First-principles data

We ran r²SCAN+rVV10 on BiLa2Se [R-3m] and found that its calculated bandgap energy is 0.00 eV.